First-principles data

gallium antimonide (space group F4̄3m), Si substituting for Ga at the (110) antiphase boundary, charge +1, relative to its site in the bulk
functional: HSE06 on r2SCAN geometries (VASP)
remark: not checked against measurements
E_site at d = 1.0 Å from the fault center (neighbors: 1 Ga, 3 Sb): -0.213 eV
segregation energy at a site with 4 antimony neighbours, 3.3 Å from the fault centre: 0.019 eV

bare W(110), ordered monolayer of the thiol C4H10S (R-SH → RS* + ½ H2, R = butyl), 4.04 molecules per nm², 2 per cell
functional: rev-vdW-DF2
count of tail torsion angles in the gauche state: 0 per cell
average number of bonds between adsorbate and surface, Nb: 3 per molecule
average length of the bonds between the molecule's sulfur and surface tungsten: 2.44 Å

wurtzite AlN co-doped with Mg (8.33% of cation sites) and Si (8.33% of cation sites), (0001) film at -1% biaxial strain, one quasi-random Al40Mg4Si4N48 cell
functional: GGA-PBEsol
remark: not checked against measurements
lattice constant a: 3.087 Å
cell parameter c: 5.024 Å

the reaction Ta((CH3)3CNH)(NH)* → Ta((CH3)3CN)(NH)* + H* on N-terminated ε-TaN(10-11)
functional: harmonic transition-state theory on rev-vdW-DF2
remark: this method missed its lab check on barriers
log10 kf(200 °C) in s⁻¹: 6.1
log10 kf(300 °C) in s⁻¹: 7.3
log10 kf(400 °C) in s⁻¹: 8.2
log10 kb (s⁻¹ per site, unit coverages) at 300 °C: -0.8

D022 Al3Hf (space group I4/mmm), (110) top surface, current in that plane and perpendicular to [1-11], single crystal with fully diffuse surfaces, D022 structure
functional: r2SCAN + a Boltzmann size-effect model
remark: not checked against measurements; its bulk resistivity comes from a calculation that missed its lab check
film resistivity ρ at t = 5 nm, T = 295 K: 17.0 μΩ-cm
film resistivity ρ at t = 10 nm, T = 295 K: 13.4 μΩ-cm
film resistivity ρ at t = 20 nm, T = 295 K: 11.4 μΩ-cm

Al at the Σ5 (310)[001] symmetric tilt grain boundary in fcc Ir, substituting for Ir, 4.28 solute atoms per nm²
functional: r²SCAN
closest Al-Ir approach: 2.41 Å
Bader charge of the Al solute: 2.28 e
GB expansion along the plane normal, referenced to the clean GB: -0.11 Å

the gas-phase dissociative ionization e⁻ + MnOBr → MnO⁺ + Br + 2 e⁻
functional: PBE0-D3(BJ)//ωB97X-D3(BJ)
remark: not checked against measurements
thermochemical onset at 0 K: 11.77 eV

amorphous HfO₂ with 6.7 OH/nm², reaction [C2H3O2]* + Ru(tmm)(CO)3 → [C2H3O2]Ru(tmm)(CO)2* + CO (Ru(tmm)(CO)3 = tricarbonyl(trimethylenemethane)ruthenium) at a full inhibitor layer of acetic acid (bound by AcOH + OH* → C2H3O2* + H2O; 6.7 per nm²), less one molecule per cell,, 1.19 nm² cell
functional: optB88-vdW//r2SCAN+rVV10
remark: not checked against measurements; one patch of a glass that a learned potential made
reaction energy to the adsorbed products, relative to the separated reactants: 0.32 eV
ΔE_rxn (separated reactants → separated products): 0.57 eV

BaOs2P2 (space group I4/mmm), r2SCAN structure
functional: r2SCAN + Boltzmann transport with a constant mean free path
remark: this method missed its lab check; so anisotropic that a polycrystal's value can lie far from the mean
weak-field ordinary Hall coefficient at 295 K with the magnetic field along the a axis: 3.47 ×10⁻¹⁰ m³/C
weak-field ordinary Hall constant at 295 K for a c-axis field (positive if hole-like): -0.662 ×10⁻¹⁰ m³/C
direction-averaged initial slope dρ_H/dB of the ordinary Hall resistivity at 295 K (negative if electron-like): 2.09 ×10⁻¹⁰ m³/C

In-Ga-Zn oxide (amorphous, 1:2:1 metal atomic ratio), O atom (bonded to 1 In and 2 Ga; 2.74 Å from the defect) at an O vacancy (charge +2; the missing O was bonded to 2 Ga and 1 Zn; nearest metals Zn at 2.1 Å, Ga at 2.7 Å, Ga at 2.9 Å, Ga at 3.3 Å and Ga at 3.3 Å)
functional: r²SCAN
remark: not checked against measurements; a learned potential made the glass; includes a lasting rearrangement of the glass; without the cell's charged background, about 0.2 eV higher per unit of positive charge; with the core hole its sign may differ
O 1s XPS binding energy shift (initial-state approximation) referenced to the mean of all O sites in the defect-free film: -0.20 eV
initial-state ΔBE(O 1s) vs. the same atom without the defect: -0.39 eV

lanthanum and tungsten co-doped ZrO₂, monoclinic P21/c polymorph, 6.25% and 3.12% of cation sites respectively, stress-free, one quasi-random Zr29La2WO64 cell
functional: r2SCAN+rVV10
average Born effective charge of La: 4.35 e
average Born effective charge of Zr: 5.33 e
average Born effective charge of W: 6.72 e
average Born effective charge of O: -2.66 e

niobium phosphide (space group I4₁md), free-standing [110] nanowire (d = 0.42 nm), 4 atoms per repeat, as Nb2P2
functional: r²SCAN
remark: the relaxation wasn't fully converged; magnetic here, unlike the bulk, perhaps spuriously
maximum atomic magnetic moment: 1.16 μB
minimum atomic magnetic moment m_min (negative when opposite to the largest moment): -0.74 μB
summed site magnetic moments Σm_i per 4-atom cell: 0.41 μB